crystal, case, method, remark, log10 of the uptake rate on Ru(0001) over that on SiO2 (250 °C), log10 of the uptake rate on Ru(0001) over that on SiO2 (400 °C), log10 of the uptake rate on Ru(0001) over that on SiO2 (550 °C)
clean Ru(0001) vs. amorphous SiO2 with 4.1 OH/nm², "initial uptake of MoCl5 after the inhibitor acetylacetone (enol) (100 Pa; a full layer wherever it stays), precursor partial pressure 10 Pa", transition-state theory on rev-vdW-DF2//r2SCAN+rVV10 (no better than guessing on published processes), "this method missed its lab check on sticking probabilities; first steps on ideal surfaces, not a film's selectivity; one patch of a glass that a learned potential made; the slab has a lower form; this approach missed its lab check on selectivity; uptake on Ru(0001) is rough; uptake on SiO2 may be too low", 2.0, 2.4, 2.2